First-principles data

crystal	symmetry	system	method	remark	result
cubic intermetallic TiCu₂Al	Fm3̄m, cubic	Ag_Al, 1/8 substitution	HISS	-	electronic density of states near the Fermi level (within about 0.4 eV) 0.267 states/eV per atom
trigonal hafnium zirconium platinum telluride HfZrPtTe₆	P3m1, trigonal	neutral V_Te (site 5 of 6), 36 atoms/cell	DFT (LDA)	-	electronic density of states near the Fermi level (within about 0.4 eV) 0.354 states/eV per atom
tetragonal intermetallic Sr₃Ni₄Cu₄	I4̄2m, tetragonal	Cd_Cu, 1/12 substitution	HISS	-	electronic density of states near the Fermi level (within about 0.4 eV) 0.184 states/eV per atom
TiSn3S5Se3	P1	neutral S vacancy (site 3 of 5), 24-atom cell	optB86b-vdW	-	electronic density of states near the Fermi level (within about 0.4 eV) 0.229 states/eV per atom
CoAl6Si2	P31m	neutral Al-on-Si antisite, 27-atom cell	DFT (r2SCAN)	-	electronic density of states near the Fermi level (within about 0.4 eV) 0.242 states/eV per atom
Mg2Rh	I4/mmm	-	DFT (r2SCAN)	-	electronic density of states near the Fermi level (within about 0.4 eV) 0.325 states/eV per atom
trigonal intermetallic Hf₃Zr₃MnSn₂	P31m, trigonal	neutral Snᵢ, 27 atoms/cell	hybrid DFT (HSE06)	-	electronic density of states near the Fermi level (within about 0.4 eV) 0.491 states/eV per atom
hexagonal tantalum ruthenium boride Ta₇Ru₆B₈	P6/m, hexagonal	Ga_B (6-fold site), 1/16 substitution	MS-B86bl	-	electronic density of states near the Fermi level (within about 0.4 eV) 0.411 states/eV per atom
tetragonal intermetallic NbPd₁₄Al	P4/mmm, tetragonal	neutral Nb_Pd (site 1 of 5), 32 atoms/cell	DFT (PBEsol)	-	electronic density of states near the Fermi level (within about 0.4 eV) 0.855 states/eV per atom
monoclinic intermetallic Au₅Cu₄Ga₂	C2/m, monoclinic	-	DFT (r2SCAN)	-	electronic density of states near the Fermi level (within about 0.4 eV) 0.268 states/eV per atom
enargite-type Cu₃SbS₄	-	Si_S (site 3 of 3), 1/16 substitution	hybrid DFT (HSE06)	-	electronic density of states near the Fermi level (within about 0.4 eV) 0.131 states/eV per atom
tetragonal intermetallic FePt₃	P4/mmm, tetragonal	vanadium-on-Fe substitution, 1/8 substitution	r2SCAN+rVV10	doubtful	electronic density of states near the Fermi level (within about 0.4 eV) 0.723 states/eV per atom; spin polarization near EF 0.62 %; total magnetic moment per cell 5.411 μ_B; largest local magnetic moment (spin contribution) 3.615 μ_B